Crystal; Space group; System; Functional; E_f [eV]
Hf4CN3; I4/mmm; neutral C interstitial, 32-atom cell, from the pure elements; PBEsol; 4.82